## Ba(H3SiO4)(H2O)8⁺ (aq), capped square antiprismatic, singlet, ligand bound by 1 OH, protonated at O ×2 and coordinated O; ligand, in any protonation state: silicate
ωB97M-V/SMD//B3LYP-D4 with no outer waters results
largest Ba–water Wiberg bond order: 0.04